DFT results

We ran rev-vdW-DF2 on AlMe2Cl adsorbed on Ru(0001), with a quarter layer of O in hcp hollows (2×2) (undissociated, 0.99 molecules/nm²) (remark: not checked against measurements; counts from the monomer, though the vapour can be largely dimers) and found that its adsorbate binding energy E_b (more negative = stronger binding) is -2.03 eV.
When HfO2 (polar orthorhombic Pca2₁) doped with Ca on 3.12% of the cation sublattice and charge-balanced by vacancies on 1.56% of O sites ((111) film, +2% biaxial strain, Hf31CaO63 SQS cell, single domain, axis 1 = long axis, axis 3 ∥ P (fluorite reference)) is calculated with DFT-LDA (remark: not checked against measurements), the e33 piezoelectric coefficient is -1.17 C/m², the e31 piezoelectric coefficient is -1.40 C/m², the e32 piezoelectric coefficient is -1.40 C/m², the e15 piezoelectric coefficient is -0.21 C/m² and the e24 piezoelectric coefficient is 0.74 C/m².
When near-interface regular Ga–O bond, a-HfO2 on a-InGa3Zn2O8 (1.6 Å into the amorphous InGa3Zn2O8 from interface 2, total charge 0, reaction: among the atoms of Ga-O + H2, a step that breaks Ga-O, In-O, In-O, Hf-O, Hf-H and H-H and forms In-H, O-Hf and O-H) is calculated with HSE06 hybrid DFT (remark: one path at one site in one model; the products have a lower arrangement; not checked against measurements), the energy of the reaction-path end point relative to the neutral site and H2 at infinite separation is 1.75 eV.
When a (0001) slab in vacuum with 6 cation layers cleaved from bulk wurtzite AlN (space group P6_3mc) (2×2 cell, with 1 × (N³⁻ added on the positive face and N³⁻ taken off on the negative face) per 33 Å² cell) is calculated with r2SCAN+rVV10 (remark: not checked against measurements; unsure, as the film's gap is nearly or fully closed in r2SCAN+rVV10), the surface energy (mean of both faces) is 3.6 J/m2, the total energy with respect to the bulk wurtzite structure (space group P63mc) is 624.4 meV per cation, the energy of the modified slab minus that of the bare slab, per pair of charges added to the faces is -1.665 eV and the vacuum-level shift on going from the negatively to the positively polarised face is -0.11 eV.
We ran HSE06 hybrid DFT on Co in an interstitial position in monoclinic HfO2 (charge 0, spin 1/2, about C1 symmetry, nucleus: Co with 4 O at 1.92 to 2.16 Å and 5 Hf at 2.60 to 2.75 Å, part of the defect and with the most spin) and found that its spin density integrated over the atom's Voronoi cell is 1.441 electrons, its s-orbital spin population in the atom's PAW sphere is -0.013 electrons, its p contribution to the site's PAW-sphere spin magnetisation is -0.024 electrons and its N_d↑ − N_d↓ in the atom's PAW sphere is 1.501 electrons.
We ran HSE06 ΔSCF on r2SCAN geometries on the C-C pair (C_O–C_O) in monoclinic ZrO2 (charge +2, on the O site with 3 Zr at 2.05 to 2.16 Å, atom: C with 1 C at 1.25 Å and 3 Zr at 2.38 to 2.72 Å, part of the defect) (remark: such values missed their lab check) and found that its C 1s core-level binding energy shift relative to interstitial C in charge state +4 is -8.31 eV.
When gaseous InCl2(OCH2CF3) (name: dichloro(2,2,2-trifluoroethoxo)indium) is calculated with PBE0-D3(BJ)//ωB97X-D3(BJ) (remark: not checked against measurements), the ionisation energy (vertical) is 10.63 eV, the adiabatic IP is 9.74 eV, the EA (vertical) is 0.83 eV, the adiabatic electron affinity is 2.41 eV and the anion vertical detachment energy is 3.50 eV.
We ran r2SCAN+rVV10 on (La_Hf, V_O) defect pair at the 180° domain wall parallel to (010) in the polar orthorhombic Pca2₁ phase of HfO2 (with tetragonal displacements inverted across the wall and no slip of the polar layers, giving local Pbca order, defect associate of charge +1 occupying (0, 0, 0) and (0.25, -0.25, -0.25) in reduced coordinates of the nonpolar parent, 3-fold coordinated oxygen site, 53 Å² of wall per associate) (remark: not checked against measurements; the defect's form is only metastable; uncorrected for its images' field, which can attract the wall; the defect changes its form as the wall passes) and found that its unsigned energy difference of the defect between the two domains is 0.315 eV.
We ran HSE06 ΔSCF on r2SCAN+rVV10 geometries on an F atom (in C5HF6O2, which has no bond to the surface; bonded to C; one of 6 alike) of reacted hexafluoroacetylacetone (enol) (split into C5HF6O2 (with no bond to the surface) and H (on N)) on amorphous Si2N2O with 1.7 NH2, 3.4 OH and 3.4 NH per nm² (θ = 0.85 nm⁻²) (remark: its lab check passed, but had no case like this; one small patch, and a learned potential made the glass; the surface is metastable, as it has a lower form; other products may be lower) and found that its binding energy E_b of the fluorine 1s level with respect to the vacuum level of the surface without adsorbates (calibrated to one measured line) is 692.56 eV.
When Cl2 on NH2/H-terminated Si(100)-(2×1), one of each per dimer, with the NH2 groups all on one side of the dimer row (undissociated, 0.85 molecules/nm²) is calculated with RPBE-D3//r2SCAN+rVV10 (remark: not checked against measurements; at best metastable, as a reacted form is lower in r2SCAN+rVV10), the adsorbate binding energy E_b (more negative = stronger binding) is -0.63 eV.
We ran a collision-limit estimate on r2SCAN-D4//PBE0-D3(BJ) on the gas-phase reaction Ti(NMe2)3(O2CH) → Ti(NMe2)3 + O2CH (remark: not checked against measurements) and found that its log10 k_∞ (s⁻¹), upper bound, 200 °C is -31.8, its log10 k_∞ (s⁻¹), upper bound, 300 °C is -22.9 and its log10 k_∞ (s⁻¹), upper bound, 400 °C is -16.6.
When the aqueous half-reaction [FeF3(H2O)3] + e⁻ ⇌ [FeF3(H2O)2]⁻ + H2O is calculated with PBE0-D3(BJ)/SMD//B3LYP-D4 with no outer waters and a literature proton hydration energy (remark: the same calculation in ωB97M-V/SMD missed its lab check; the method's mean absolute error on like measurements is 0.38 V), the standard potential E° vs. SHE is -0.10 V.
We ran RPBE + defect scattering theory on off-center O on the Mo site in Mo (Im-3m, No. 229) and found that its residual resistivity per atomic percent in the dilute limit is 8.52 μΩ cm per at.%.
We ran B2GP-PLYP-D3(BJ)//ωB97X-D3(BJ) on gaseous OSiMe3 (name: trimethylsiloxyl radical) (remark: not checked against measurements) and found that its ionisation energy (vertical) is 10.20 eV, its first adiabatic ionization energy (cation relaxes to a rearranged structure) is 5.90 eV, its EA (vertical) is 2.40 eV and its anion vertical detachment energy is 3.45 eV.
When antipolar o-HfO2 (Pbca) with 18.8% Sc cation substitution compensated by 4.69% vacancies on the O sublattice (zero pressure, one Hf26Sc6O61 SQS) is calculated with r2SCAN meta-GGA (remark: not checked against measurements; the polar phase is strongly distorted; a more distorted form of the stress-free polar phase is lower), the energy referenced to the polar Pca21 structure is -10.4 meV per formula unit.
When Ge1 Hf1 Rh1 (Pnma, No. 62) (after r2SCAN structural relaxation, unit cell with b < a < c) is calculated with HSE06 hybrid DFT, the Fermi velocity averaged over the Fermi surface is 3.74 ×10⁵ m/s.
We ran r2SCAN meta-GGA on I2 La2 P1 (P-3m1, No. 164) (r2SCAN-optimized geometry) (remark: without dispersion, so weakly bound layers or chains may lie too far apart) and found that its a-axis ρ₀λ figure of merit in the constant-mean-free-path approximation is 25.6 ×10⁻¹⁶ Ω m², its resistivity–mean free path product for transport along c, constant-λ approximation is 2040 ×10⁻¹⁶ Ω m² and its product of bulk resistivity and electron mean free path ρ_0λ (constant λ, conductivity averaged over directions) is 38.1 ×10⁻¹⁶ Ω m².
When Ge–O bond cleavage in Ge(OH)3-OSi(OH)3 (a cluster model of SiGe oxide) by HF in aqueous solution (3 added explicit waters, c(etchant) = 1 mol/L, along the associative path) is calculated with r2SCAN-D4/SMD//B3LYP-D4 (remark: this method missed its lab check), the Gibbs free energy of the reactant complex relative to the separated reactants at 25 °C is 0.8 kJ/mol, the free energy of the Ge–F bond-forming transition state TS1 relative to the isolated reactants at 25 °C is 19.7 kJ/mol, the ΔG for forming the first intermediate, an adduct, from the separate reactants at 25 °C is -0.7 kJ/mol, the free energy of the hydrogen-transfer transition state TS2 with respect to the isolated reactants at 25 °C is 2.5 kJ/mol, the relative free energy at 25 °C of the adduct formed as the second intermediate, with the sum of the isolated reactants set to zero is 5.9 kJ/mol and the ΔG(TS3, Ge–O cleavage) vs. separated reactants at 25 °C is 17.1 kJ/mol.
When gaseous SiCl3(NEtMe)⁻ (doublet, anion of: trichloro(ethylmethylamino)silane) is calculated with ωB97X-D3(BJ), the ZPVE is 3.145 eV.
When Al(CH3)I2(ads) → Al(CH3)I(ads) + I(ads) on Al-terminated θ-phase CuAl2(001) is calculated with optB88-vdW//rev-vdW-DF2 (remark: the same calculation in rev-vdW-DF2 missed its lab check), the transition-state energy relative to the adsorbed reactant is 0.22 eV and the E_TS relative to the gas-phase reactant is -1.82 eV.
We ran HISS on fluorine interstitial (F_i) in amorphous In-Ga oxide with In:Ga = 1:2 (site occupied as fluoride at defect charge -1, F bound 2.00 Å from Ga and 2.17 Å from In, electron chemical potential at the CBM, ½F2 reference state) (remark: a learned potential made the glass; not checked against measurements; one site in one model) and found that its defect formation energy, q = -1 is -3.53 eV.
When the gas-phase dissociative electron attachment e⁻ + NClBr → NCl⁻ + Br is calculated with CCSD(T)//ωB97X-D3(BJ) (remark: not checked against measurements), the thermochemical threshold at 0 K is 0.74 eV.
We ran r2SCAN + T-matrix and Boltzmann transport on a Zn substitutional on C in 3C-SiC (F-43m, No. 216) (defect density 1e20 cm-3, +1 charge state, 3 unpaired spins, electron-phonon scattering not included) (remark: this method missed its lab check on dopants that give free carriers; the defect's scattering is probably a little low; leaves out scattering by the defect's spin or reorientation) and found that its average phonon-defect scattering rate at 2 THz is 0.60 ns⁻¹, its average phonon-defect scattering rate at 3 THz is 7.6 ns⁻¹, its average phonon-defect scattering rate at 4 THz is 410 ns⁻¹, its average phonon-defect scattering rate at 6 THz is 59 ns⁻¹, its average phonon-defect scattering rate at 8 THz is 110 ns⁻¹ and its average phonon-defect scattering rate at 12 THz is 120 ns⁻¹.
We ran ωB97M-V/C-PCM//B3LYP-D4 on Si(GeH3)3-H + HF2⁻ (aqueous Si-H cleavage, SiGe cluster model) (3 added explicit waters, c(etchant) = 1 mol/L, along the associative path) (remark: this method missed its lab check) and found that its Gibbs free energy of the reactant complex relative to the separated reactants at 25 °C is 42.8 kJ/mol, its Gibbs activation energy ΔG‡ of TS1 measured from the separate reactants (2 H transfers with formation of the Si-F bond, 25 °C) is 74.4 kJ/mol, its Gibbs free energy of the intermediate (adduct) relative to the separated reactants at 25 °C is 59.3 kJ/mol, its ΔG_TS2 (Si-H breaking + H transfer, T = 25 °C, relative to the free reactants) is 93.4 kJ/mol and its relative free energy of the product complex (PC) at 25 °C, with the sum of the isolated reactants set to zero is -36.8 kJ/mol.
When the reaction Co(CH3C(CH2)CH3)Cl* → CoCl* + CH3C(CH2)CH3* on Al/Co-terminated CoAl(110) is calculated with rev-vdW-DF2 (remark: this method puts whole depositions too far uphill; the program warned about an electronic state), the energy change of the surface reaction, each species adsorbed on its own is -0.23 eV.
We ran ωB97M-V/SMD//B3LYP-D4 on the conversion of Br2 and Ga(OH)2(AsH2)(H2O) to AsH2Br and GaBr(OH)2(H2O) in an aqueous medium (solutes in molecular (undissociated) form, 1 M in pure water, implicit solvation only) (remark: checked against only a few measurements) and found that its reaction free energy at 25 °C is -220.2 kJ/mol and its reaction electronic energy is -222.1 kJ/mol.
When an H atom (neighbours Zn at 1.61 Å (which has 3 O), Zn at 1.92 Å (4 O); nearest O at 2.48 and 2.51 Å) at interstitial H (charge -1; as H on metal; nearest metals Zn at 1.6 Å, Zn at 1.9 Å, In at 2.5 Å, Zn at 2.7 Å and In at 2.8 Å) in amorphous InGaZnO4 (cooled at 3 K/ps) is calculated with r2SCAN meta-GGA (remark: such values missed their lab check, which had only other elements; a learned potential made the glass; usually not the lowest form at this charge; includes a lasting rearrangement of the glass), the ²H quadrupole coupling C_Q (eQV_zz/h) is 0.055 MHz and the η_Q is 0.16.
When antipolar o-HfO2 (Pbca) containing 12.5% Al and 6.25% Ce on a cation basis plus compensating V_O on 3.12% of the O sublattice (zero pressure, one Hf26Al4Ce2O62 SQS) is calculated with DFT (PBEsol) (remark: not checked against measurements), the shortest axis of the pseudocubic unit cell is 5.002 Å, the middle pseudocubic lattice parameter is 5.040 Å and the longest edge of the pseudocubic cell is 5.149 Å.
We ran HSE06 hybrid DFT on an O vacancy (charge +1; the missing O was bonded to 1 In and 2 Ga; nearest metals In at 1.7 Å, Ga at 2.0 Å, Ga at 2.0 Å, Ga at 3.6 Å and Ga at 3.8 Å) in amorphous In-Ga-Zn-O (In:Ga:Zn = 1:2:1) (remark: not checked against measurements; a learned potential made the glass) and found that its E(q) − [E(q+1) + E(q−1)]/2 (positive means charge state q is never stable) is 0.73 eV.
When RhI3 adsorbed on Rh(111) is calculated with detailed balance with unit sticking on RPBE//rev-vdW-DF2 (remark: the same calculation in rev-vdW-DF2 missed its lab check on binding energies), the desorption rate constant at 200 °C, log10(k/s⁻¹) is -27.3, the desorption rate constant at 300 °C, log10(k/s⁻¹) is -19.4 and the desorption rate constant at 400 °C, log10(k/s⁻¹) is -13.9.
When the gas-phase reaction Si(iBu)4 → SiH(iBu)3 + Me2C=CH2 is calculated with transition-state theory on r2SCAN-D4//PBE0-D3(BJ) (remark: not checked against measurements), the log10 of the high-pressure-limit rate constant in s⁻¹ at 200 °C is -21.2, the log10 of the high-pressure-limit rate constant in s⁻¹ at 300 °C is -15.0 and the log10 of the high-pressure-limit rate constant in s⁻¹ at 400 °C is -10.6.
When the 96 O atoms in amorphous In-Zn oxide (In:Zn = 2:1) (defect-free, quenched sample 2) is calculated with LAK on r2SCAN geometries (remark: such values missed their lab check; a learned potential made the glass), the mean abs(C_Q) of O-17 over all sites is 2.49 MHz, the mean absolute value of C_Q (e²qQ/h) for ¹⁷O at the 20 sites bound to 3 metal centres is 3.87 MHz and the mean absolute value of C_Q (e²qQ/h) for ¹⁷O at the 75 sites bound to 4 metal centres is 2.12 MHz.